[r2SCAN] Mg3Ag3Zn2Ga [P-62m]: partial DOS of Ag 4d states at E_F per eV and Ag atom = 0.043, partial DOS of Zn 3d states at E_F per eV and Zn atom = 0.003, partial DOS of Ga 4s states at E_F per eV and Ga atom = 0.078, partial DOS of Ga 4p states at E_F per eV and Ga atom = 0.59